Computed values

Calculations on TaTe₂ (P6₃/mmc) with DFT-HSE06 yield a largest magnitude of the magnetisation integrated over one Ta-centred atomic sphere of 0.47 μB.
With DFT-r2SCAN, we obtain for Ca₂Mn₂C₂N (C2/m) an average Bader charge of Ca of 1.41 e, an average Bader charge of Mn of 0.95 e, an average Bader charge of C of -1.55 e and an average Bader charge of N of -1.62 e.